DFT results

[DFT (r2SCAN)] Cd4SnSiO8 [P2/m] (remark: doubtful: the cell and its end members may not have kept one structure): enthalpy of mixing ΔH_mix from the Pbam end members Cd2SnO4 and Cd2SiO4 = 23.92 meV/atom